## Cr2Ni (Fd-3m), on the lattice of Cr2Ir
DFT-PBEsol results
calculated energy band gap: 0.0 eV